{"formula": "elementary step chd* → cyclo[CH2CHCHCHCHCH]* + H* on Ru(0001) with coadsorbed F at 11.8 per nm²", "case": "1.02 nm² cell, chd: 1,3-cyclohexadiene", "xc": "RPBE//rev-vdW-DF2", "remark": "the barrier may be too low, as DFT didn't follow the whole path; any barrier to entering the layer is left out", "ETS − E(gas-phase reactant) [eV]": 0.89}
{"formula": "gaseous AsH2(OMe)", "case": "name: methoxyarsine", "xc": "binary-encounter-Bethe (BEB) theory on G0W0 levels//ωB97X-D3(BJ)", "remark": "not checked against measurements", "electron-impact TICS at 12 eV [Å²]": 0.385, "electron-impact TICS at 15 eV [Å²]": 1.45, "electron-impact TICS at 20 eV [Å²]": 3.57, "electron-impact TICS at 30 eV [Å²]": 6.62, "electron-impact TICS at 50 eV [Å²]": 9.00, "electron-impact TICS at 70 eV [Å²]": 9.44}
{"formula": "In-Ga-Zn oxide (amorphous, 1:3:2 metal atomic ratio)", "case": "Zn atom (bonded to 3 O; to 4 O without the defect; 1.78 Å from the defect) at an O vacancy (charge 0; the missing O was bonded to 1 In, 1 Ga and 2 Zn; nearest metals In at 1.5 Å, Zn at 1.8 Å, Ga at 2.0 Å, Zn at 2.5 Å and Ga at 3.6 Å)", "xc": "LAK on r²SCAN geometries", "remark": "such values missed their lab check; a learned potential made the glass", "QCC C_Q for Zn-67 [MHz]": -13.3}
{"formula": "a-In-Ga-O (cation ratio In:Ga = 1:2)", "case": "O atom (neighbours Ga at 1.80 Å (which has 4 O), In at 2.02 Å (6 O), In at 2.22 Å (7 O)), defect-free, quenched sample 7", "xc": "LAK ΔSCF on r²SCAN geometries", "remark": "not checked against measurements; a learned potential made the glass", "core-electron binding energy shift ΔCEBE of O 1s from the O mean in the defect-free film [eV]": -0.73}
{"formula": "wurtzite AlN", "sg": "P63mc", "case": "Pd on Al's site, net spin 2 μB at charge -1 and 1 μB at charge -2", "xc": "HISS", "remark": "such values missed their lab check", "photoluminescence linewidth at 0 K for recombination of a conduction-band electron with the defect in charge state -1 [eV]": 0.51, "emission linewidth at 0 K for hole capture by the -2 charge state [eV]": 0.51}
{"formula": "short-circuited metal-insulator-metal stack (metal: Mo(110), insulator: wurtzite Al0.67Sc0.33N(0001))", "case": "8 cation planes thick, ordered alloy with zigzag chains of the rarer cation, bcc Mo strained to fit the film, abrupt single-domain model, with 1 N removed and 1 O added for each outermost cation at its top interface, polarized toward the top interface, planes counted from the interface that the polarization points away from", "xc": "r²SCAN+rVV10", "remark": "not checked against measurements", "average atoms-in-molecules (AIM) charge per cation in cation layer 1 [e]": 2.18, "average atoms-in-molecules (AIM) charge per cation in cation layer 2 [e]": 2.23, "average atoms-in-molecules (AIM) charge per cation in cation layer 3 [e]": 2.23, "average atoms-in-molecules (AIM) charge per cation in cation layer 4 [e]": 2.22, "average atoms-in-molecules (AIM) charge per cation in cation layer 5 [e]": 2.22, "average atoms-in-molecules (AIM) charge per cation in cation layer 6 [e]": 2.22}
{"formula": "antipolar o-HfO2 (Pbca) with 3.12% of cation sites occupied by Sc and 3.12% by V", "case": "stress-free, one quasi-random Hf30ScVO64 cell", "xc": "PBEsol", "remark": "not checked against measurements", "relative energy with respect to the ferroelectric Pca2_1 phase [meV per formula unit]": -12.3}
{"formula": "antimony at the coincidence-lattice interface between the (001) faces of Mo and TiN", "case": "substituting on the most compressed Mo site, one solute atom per 0.79 nm², matched at 8:9 surface cells, rotated by 45°, TiN strained by -0.7% and -0.7%", "xc": "r2SCAN", "remark": "not checked against measurements; an idealized interface, with no sites tried inside the TiN", "energy change on moving the solute from a substitutional site in bulk Mo to the segregation site [eV]": 0.26}
{"formula": "In-Ga-Zn oxide (amorphous, 4:1:1 metal atomic ratio)", "case": "O atom (bonded to 4 In at 2.13 to 2.32 Å), defect-free, quenched sample 7", "xc": "LAK on r²SCAN geometries", "remark": "such values missed their lab check; a learned potential made the glass", "C_Q (e²qQ/h) of ¹⁷O [MHz]": 2.18}
{"formula": "a-In-Ga-O (cation ratio In:Ga = 1:5)", "case": "Ga atom (bonded to 4 O; 3.95 Å from the defect) at an O vacancy (charge +2; the missing O was bonded to 3 Ga; nearest metals Ga at 2.0 Å, Ga at 2.0 Å, Ga at 2.3 Å, Ga at 2.8 Å and Ga at 3.0 Å)", "xc": "r2SCAN", "remark": "not checked against measurements; a learned potential made the glass; without the cell's charged background, about 0.2 eV higher per unit of positive charge; with the core hole its sign may differ", "initial-state contribution to the Ga 1s binding energy shift from the average over Ga atoms in the defect-free film [eV]": 0.35, "ΔEB(Ga 1s, initial state) with respect to the same site in the defect-free cell [eV]": 0.06}
{"formula": "loss of one Cl atom from adsorbed SiBrCl2 to the surface, forming SiBrCl* and Cl*, on Si-terminated Mo5Si3(110)", "xc": "harmonic transition-state theory on optB88-vdW//rev-vdW-DF2", "remark": "the same calculation in rev-vdW-DF2 missed its lab check on barriers", "log10(kf/s⁻¹) at 200 °C": 9.5, "log10(kf/s⁻¹) at 300 °C": 10.1, "log10(kf/s⁻¹) at 400 °C": 10.5, "log10 of the backward rate constant in site⁻¹ s⁻¹ at 300 °C and unit coverages": 2.4}
{"formula": "HfO2", "sg": "Pca21", "case": "In on Hf's site, charge 0, spin 1/2, about C1 symmetry, nucleus: O with 3 Hf at 2.05 to 2.15 Å, 4.92 Å from the atom with the most spin", "xc": "r²SCAN on HSE06 geometries", "remark": "a lower, rearranged state exists; the electron may be partly the host's own", "oxygen-17 quadrupole coupling constant (QCC) [MHz]": 0.95, "net spin within the atom's Voronoi cell [electrons]": 0.037}
{"formula": "H2* → 2 H* on Al-terminated Al3Ta(110) at 8.6 Cl nm⁻² precoverage", "case": "1.4 nm² cell", "xc": "rev-vdW-DF2", "remark": "this method missed its lab check on clean surfaces' barriers; the layer has a lower arrangement that the search missed; the surface itself rearranges; may include a further rebuilding of the surface; the saddle is mainly another motion than the bond's breaking", "ETS − E(gas-phase reactant) [eV]": 0.72}
{"formula": "GaP (gallium monophosphide)", "case": "oxygen-for-phosphorus substitution adjacent to an oxygen-for-phosphorus substitution, charge +2, atom: P with 4 Ga at 2.35 to 2.43 Å, 3.7 Å from the defect", "xc": "r2SCAN", "P Bader charge q (ground state) [e]": -0.80, "defect-induced change in the Bader charge on phosphorus [e]": 0.00}
{"formula": "gas-phase conversion of Sn(OH)2Cl2 to Sn(OH)3Cl via protonolysis by H2O with release of HCl", "xc": "CCSD(T)//ωB97X-D3(BJ)", "remark": "the same calculation in ωB97M-V missed its lab check on activation energies; the saddle lies below the separated products; its basis overbinds saddles with such heavy atoms, so the barrier is probably too low", "ΔH‡ (298 K, singlet path, vs. separated reactants) [kJ/mol]": 38.6}
{"formula": "clean rutile SnO2 (110) surface", "case": "ordered monolayer of the amine C18H39N (R-NH2 → RNH2*, R = octadecyl), 4.66 molecules per nm², 2 per cell", "xc": "r²SCAN+rVV10 on rev-vdW-DF2 geometries", "remark": "this kind of calculation missed its lab check; sensitive to the slab's thickness; such changes were mostly too negative; not every molecule is bonded to the surface", "surface-dipole contribution to the work function change on coating (vacuum-level step, no band bending) [eV]": -2.26}
{"formula": "gas-phase pre-insertion complex of IrH(PF3)4 and SiH2 leading to Ir(SiH3)(PF3)4", "case": "singlet", "xc": "PW6B95-D3(BJ)//ωB97X-D3(BJ)", "remark": "not checked against measurements", "H(298 K) − ΣH(free reactants, 298 K) [kJ/mol]": -71.3}
{"formula": "reaction CpH* → (Cp)* + H* on Ni-terminated δ-Ni2Si(100) (axes b < a < c) precovered with 15.3 Si per nm²", "case": "1.05 nm² cell", "xc": "RPBE//rev-vdW-DF2", "energy barrier for the surface reaction from the adsorbed initial state [eV]": 1.13, "ETS − E(gas-phase reactant) [eV]": 0.79, "change in apparent activation energy relative to the clean surface, both measured from the gas phase [eV]": 0.60}
{"formula": "4H-carborundum", "case": "nitrogen-for-carbon substitution adjacent to a silicon vacancy, on the hexagonal site of C and the quasi-cubic site of Si, net spin 1 μB at charge 0 and 2 μB at charge -1", "xc": "DD-r²SCAN", "remark": "may be a broken-symmetry spin state; such values missed their lab check", "Eem^vert (e⁻ capture, initial q = 0) [eV]": 1.57, "vertical excitation energy from the defect level to the CBM, initial charge state -1 [eV]": 2.14, "vertical photoluminescence energy for hole capture at charge -1 [eV]": 1.36, "vertical valence-band-to-defect transition energy, initial charge 0 [eV]": 1.94}
{"formula": "cubic BN (boron nitride)", "sg": "F-43m", "case": "tungsten interstitial defect, neutral", "xc": "PBEsol (partly with r²SCAN force constants) + T-matrix and Boltzmann transport", "remark": "the same calculation in r2SCAN missed its lab check; from a small supercell, whose images affect the defect strongly", "defect concentration for a 10% reduction in lattice thermal conductivity at 300 K [cm^-3]": 8.5e+17, "defect concentration for a 50% reduction in lattice thermal conductivity at 300 K [cm^-3]": 1.3e+19}
{"formula": "Si0.5Ge0.5(100)-(2 × 1) with singly H-capped dimer atoms and 13.1 × 10¹⁴ cm⁻² of added O", "case": "recoil ejection of H from the surface, kick along the outward normal to the H atom, which has 1 H-O bond to the surface and is outermost, 1.22 nm² cell at 0 K, one trajectory after a recoil of 6.822 eV", "xc": "r²SCAN molecular dynamics", "potential energy change at 1.53 fs [eV]": 1.17, "potential energy change at 3.34 fs [eV]": 3.38, "potential energy change at 6.22 fs [eV]": 4.84, "potential energy change at 12.96 fs [eV]": 5.18}
{"formula": "clean TiN(100)", "case": "surface N atom (bonded to 5 Ti, and to W of the adsorbate; level with the adsorbate-free surface's top heavy atom) beside the adsorbed product of the step WCl5 → WCl4* + Cl*, coverage 0.86 per nm²", "xc": "r²SCAN on r²SCAN+rVV10 geometries", "remark": "may be in another magnetic state; the product may have lower forms", "ground-state QTAIM charge of N [e]": -1.73, "atoms-in-molecules (AIM) charge on N with the core vacancy present and its charge counted [e]": -1.47}
{"formula": "In-Ga-Zn oxide (amorphous, 2:1:2 metal atomic ratio)", "case": "O atom (bonded to 2 In and 2 Zn; 2.92 Å from the defect) at an O vacancy (charge +2; the missing O was bonded to 2 In, 1 Ga and 1 Zn; nearest metals Zn at 2.0 Å, Ga at 2.5 Å, In at 2.6 Å, In at 2.7 Å and Ga at 2.8 Å)", "xc": "HSE06 on r²SCAN geometries", "remark": "such values missed their lab check; a learned potential made the glass", "C_Q (e²qQ/h) of ¹⁷O [MHz]": -2.41}
{"formula": "C", "sg": "Fd-3m", "case": "Al on C's site next to S on C's site, charge 0, spin 1/2, about Cs symmetry, nucleus: C with 4 C at 1.53 to 1.55 Å, 3.02 Å from the atom with the most spin, mean of 2 alike", "xc": "r²SCAN on HSE06 geometries", "net spin within the atom's Voronoi cell [electrons]": 0.005}
{"formula": "gas-phase oxidative addition Ru(cymene) + CH3OH → RuH(cymene)(CH3O)", "case": "cymene: p-cymene", "xc": "transition-state theory with Eckart tunneling on PW6B95-D3(BJ)//ωB97X-D3(BJ) (ωB97X-V for some structures)", "remark": "the same calculation in ωB97M-V missed its lab check on rates; needs a change of spin, so may be far slower; another path, which needs no crossing of spins, may set the rate; may be far slower at low pressure", "log10 k (k in cm³ molecule⁻¹ s⁻¹, 100 °C, singlet path, high-pressure limit)": -15.3, "log10 k (k in cm³ molecule⁻¹ s⁻¹, 200 °C, singlet path, high-pressure limit)": -15.4, "log10 k (k in cm³ molecule⁻¹ s⁻¹, 300 °C, singlet path, high-pressure limit)": -15.5, "log10 k (k in cm³ molecule⁻¹ s⁻¹, 400 °C, singlet path, high-pressure limit)": -15.5}
{"formula": "amorphous In2O3", "case": "O atom (bonded to 3 In; to 4 In without the defect; 3.60 Å from the defect) at an O vacancy with one H 2.8 Å away (charge -1; as H on metal; the missing O was bonded to 4 In; the metals nearest to the vacant site are In at 1.8 Å, In at 2.1 Å, In at 2.1 Å, In at 2.6 Å and In at 3.7 Å)", "xc": "LAK on r²SCAN geometries", "remark": "such values missed their lab check; a learned potential made the glass; it may ionize in a larger cell; metals trap two of the electrons, and in HSE06 such forms are almost never as stable as charge +1", "C_Q (e²qQ/h) of ¹⁷O [MHz]": 4.80}
{"formula": "Si(100)-(2×1), with one F on each dimer atom", "case": "etch step (*Si)2(*SiF)SiF + F(g) → (*Si)2SiF2 + *SiF (F• breaking the Si-Si dimer bond; doped with As; As in place of a subsurface Si, two bonds from the site), 1.18 nm² cell", "xc": "r²SCAN+rVV10", "length of the newly formed Si-F bond in the product [angstrom]": 1.58}
{"formula": "solid Hf(C17H29)(C7H7) (C17H29 has SMILES CC(C)(C)c1cc(C(C)(C)C)[c-](C(C)(C)C)c1, C7H7 has SMILES C1=CC=C[CH-]C=C1)", "case": "molecular crystal, space group P21/c, 4 formula units per primitive cell, hypothetical packing copied from the Zr analogue", "xc": "r²SCAN+rVV10//rev-vdW-DF2", "remark": "the same calculation in rev-vdW-DF2 missed its lab check on differences between like compounds", "sublimation energy at 0 K without ZPE [kJ/mol]": 138.4, "ΔH_subl at 298 K (est., static energy less 2RT) [kJ/mol]": 133.4}
{"formula": "gas-phase reaction Al(CH3)3 + HOSiH2OSiH2OH → Al(OSiH2OSiH2OH)(CH3)2 + CH4", "case": "path: direct proton transfer from the second OH; second reactant: a molecular model of a pair of neighbouring silanols; surface modeled: silica", "xc": "r²SCAN-D4//ωB97X-D3(BJ)", "remark": "not checked against measurements", "ΔH‡ (298 K, singlet path, vs. separated reactants) [kJ/mol]": -49.0}
{"formula": "a free-standing (111) film of 6 cation layers cut from monoclinic (P21/c) ZrO2", "case": "bare, doped with 1 Al for Zr and 1 interstitial H per 49 Å² cell, dopants in the second cation layer", "xc": "LDA on r²SCAN+rVV10 geometries", "remark": "the same calculation in r2SCAN+rVV10 missed its lab check", "energy change on moving Al from the slab center to the given site (negative if downhill) [eV per Al]": -0.414}
{"formula": "amorphous In-Ga-Zn oxide (In:Ga:Zn = 10:1:1)", "case": "O atom (bonded to 4 In; 3.68 Å from the defect) at an O vacancy (charge 0; the missing O was bonded to 4 In; nearest metals In at 1.8 Å, In at 2.0 Å, In at 2.4 Å, In at 2.7 Å and In at 3.9 Å)", "xc": "r2SCAN", "remark": "not checked against measurements; a learned potential made the glass; with the core hole its sign may differ", "initial-state contribution to the O 1s binding energy shift from the average over O atoms in the defect-free film [eV]": -0.56, "ΔEB(O 1s, initial state) with respect to the same site in the defect-free cell [eV]": -0.03}
{"formula": "polar orthorhombic (Pca21) Hf0.75Zr0.25O2 with Ca on 6.25% of the cation sites and compensating vacancies on 3.12% of the O sites", "case": "stress-free, one quasi-random Hf23Zr7Ca2O62 cell, uniform polarization reversal with oxygen crossing the cation planes, through Pbcm", "xc": "LDA", "remark": "not checked against measurements", "ferroelectric switching barrier [meV per formula unit]": 146.8, "reaction energy of polarization switching, E_final − E_initial, without dopant rearrangement [meV per formula unit]": -3.0, "spontaneous polarization Ps (half the switched charge along c) [μC/cm²]": 64.3}